compound & space group & case & theory & remark & result & experimental value \\
\hline
tetragonal Sc4Rh3Cu & P4/mmm, tetragonal & neutral copper antisite on the scandium site (14-fold site), 32-atom simulation cell & DFT-PBEsol & - & average DOS within approximately ±0.4 eV of the Fermi level 0.501 states/eV per atom & - \\
monoclinic SrCa2Cu9(100) surface & C2/m, monoclinic & t_film = 4.2 Å & optB88-vdW & - & E_vac − E_F 2.93 eV & - \\
γ-MoNi3(001) surface & - & t_film = 8.8 Å & hybrid DFT (HSE06) & - & average DOS within approximately ±0.2 eV of the Fermi level 0.442 states/eV per atom & - \\
trigonal SbTe & P-3m1, trigonal & - & r2SCAN50 & doubtful & computed maximum bandgap in the neighbourhood of the Fermi energy 0.888 eV; computed HOMO-LUMO gap 0.888 eV & - \\
titanite-type CaAlSiO4F & - & indium substitutional on silicon, 1 out of 4 & DFT (r2SCAN) & - & total magnetization of the cell 1 μ_B; maximum spin magnetic moment on a single atom 0.402 μ_B & - \\
zinc blende InN & - & yttrium substitutional on indium, 1 out of 16 & B3LYP & - & computed maximum bandgap in the neighbourhood of the Fermi energy 1.216 eV; computed HOMO-LUMO gap 1.216 eV & undoped InN (zincblende, F-43m): band gap = 0.61 eV (direct) \\
rhombohedral Ge4Sb2Te7 & R-3m, rhombohedral & neutral germanium vacancy (site 2 of 2), pure-element reservoirs, 52-atom supercell & r2SCAN+rVV10 & doubtful & defect formation energy 0.05 eV & - \\
tetragonal CaSn2S3(110) surface & I4/mmm, tetragonal & t_film = 8.6 Å & DFT (r2SCAN) & - & computed bandgap 0.83 eV & - \\
triclinic Cd5HgTe6 & P1, triclinic & - & hybrid DFT (HSE06) & - & computed maximum bandgap in the neighbourhood of the Fermi energy 1.213 eV; computed HOMO-LUMO gap 1.213 eV & - \\
monoclinic NaLa2TlSe3S & Pm, monoclinic & - & PET-OMat-S (machine-learned potential) & - & polycrystalline transverse sound velocity 1.859 km/s; θ_D from elastic constants 197.1 K & - \\
tetragonal Mg3VRh4(110) surface & P4/mmm, tetragonal & t_film = 10.8 Å & hybrid DFT (HSE06) & - & E_vac − E_F 4.15 eV & - \\
SrGeN2 & P21/c & (001) surface, 5.2 Å film & DFT (r2SCAN) & - & VBM depth below vacuum 3.40 eV & - \\
orthorhombic BeZnTe2 & Pmc21, orthorhombic & neutral interstitial krypton atom, pure-element reservoirs, 32-atom supercell & DFT (r2SCAN) & - & defect formation energy 4.08 eV & - \\
triclinic B5P2AsBi2 & P1, triclinic & - & DFT (r2SCAN) & - & average volume per atom 15.1 Å³ per atom & - \\
Hf2Cu3Ga & Fmmm & neutral Hf vacancy (next to 10 Cu, 2 Ga and 2 Hf), 36-atom cell & optB88-vdW & - & average DOS within approximately ±0.4 eV of the Fermi level 0.648 states/eV per atom & - \\
Ta4WMo & P4/mmm & - & HSE12s+SOC & - & average DOS within approximately ±0.2 eV of the Fermi level 0.779 states/eV per atom & - \\
tetragonal CaY3Ag4 & P4/mmm, tetragonal & neutral yttrium vacancy (site 3 of 3), pure-element reservoirs, 32-atom supercell & hybrid DFT (HSE06) & doubtful: it includes the strain energy of another functional's geometry & defect formation energy 2.34 eV & - \\
monoclinic AlNbO4(001) surface & P2/c, monoclinic & t_film = 12.2 Å & DFT-PBEsol & - & computed bandgap 2.76 eV & - \\
triclinic ordered Tl2S0.5Se0.5 & P-1, triclinic & - & DFT-PBEsol & - & average volume per atom 30.0 Å³ per atom & - \\
tetragonal WIr2In(110) surface & P4/mmm, tetragonal & t_film = 12.1 Å & DFT (LDA) & - & E_vac − E_F 4.62 eV & - \\
tetragonal Ti5PtZn2(100) surface & I4/mmm, tetragonal & t_film = 3.8 Å & DFT-PBEsol & - & E_vac − E_F 3.87 eV & - \\
tetragonal ordered ZrRhSb0.5As0.5 & P-4m2, tetragonal & - & GAM & - & average volume per atom 20.1 Å³ per atom & - \\
Ga7P3As3Sb & Cm & neutral P vacancy (site 3 of 3), 42-atom cell, from the pure elements & DFT (r2SCAN) & - & defect formation energy 3.71 eV & - \\
tetragonal Y5Cu4Ga(110) surface & P4/mmm, tetragonal & t_film = 9.7 Å & r2SCAN+D3(BJ) & doubtful: it includes the strain energy of another functional's geometry & surface energy γ 1.38 J/m2 & - \\
CaMgGe & Pnma & (100) surface, 14.8 Å film & MS-PBEl & doubtful: it includes the strain energy of another functional's geometry & surface energy γ 0.83 J/m2 & - \\
monoclinic Hf3CuGa3 & C2/m, monoclinic & - & hybrid DFT (HSE06) & - & average DOS within approximately ±0.4 eV of the Fermi level 0.441 states/eV per atom & - \\
monoclinic Ge2Bi3SbSe8 & Pm, monoclinic & - & r2SCAN+rVV10 & - & E_f -0.31 eV per atom & - \\
tetragonal Mg2Y3In(110) surface & P4/mmm, tetragonal & t_film = 5.3 Å & hybrid DFT (HSE06) & - & computed bandgap 0.00 eV & - \\
DyAl3 & - & film, in (111) orientation,, about 7 Å thick, with scandium in place of the outermost dysprosium & DFT (r2SCAN) & - & average DOS within approximately ±0.2 eV of the Fermi level 0.740 states/eV per atom; maximum spin magnetic moment on a single atom 4.812 μ_B & - \\
tetragonal MnGaGe(001) surface & I4/mmm, tetragonal & t_film = 5.7 Å & DFT (r2SCAN) & doubtful & E_vac − E_F 4.87 eV & - \\
monoclinic GaSbSeTe2 & Cm, monoclinic & - & r2SCAN+D3(BJ) & - & computed bandgap 0.42 eV & - \\
MgCO3 & P321 & neutral O vacancy (site 2 of 2), 45-atom cell, from the pure elements & DFT (r2SCAN) & - & defect formation energy 5.15 eV & - \\